First-principles data

Calculations on Mg on Ga's site near the interface of amorphous SiO2 on amorphous InGaZnO4 (2.7 Å into the amorphous InGaZnO4 from interface 1) with HSE06 hybrid DFT (remark: one site in one model; shallow levels aren't counted) yield a preferred charge state for a Fermi level at the valence band top of amorphous InGaZnO<sub>4</sub> of 1 e and a thermodynamically stable charge state for E<sub>F</sub> at the a-InGaZnO<sub>4</sub> CBM of -1 e.
With HISS, we obtain for Zn on Hf's site near the interface of amorphous HfO2 on amorphous InGaZnO4 (5.5 Å into the amorphous HfO2 from interface 2, at a site bonded to 7 O) (remark: one site in one model; shallow levels aren't counted) a preferred charge state for a Fermi level at the valence band top of amorphous InGaZnO<sub>4</sub> of 0.00 e and a thermodynamically stable charge state for E<sub>F</sub> at the a-InGaZnO<sub>4</sub> CBM of -2 e.
Calculations on Al replacing Ga near the interface of an amorphous Al<sub>2</sub>O<sub>3</sub> layer on amorphous InGaZnO<sub>4</sub> (2.2 Å into the amorphous InGaZnO4 from interface 1, at a site bonded to 5 O) with TASK (remark: one site in one model; shallow levels aren't counted; includes a wider rearrangement of the stack) yield a preferred charge state for a Fermi level at the valence band top of amorphous InGaZnO<sub>4</sub> of 2 e and a thermodynamically stable charge state for E<sub>F</sub> at the a-InGaZnO<sub>4</sub> CBM of 0.00 e.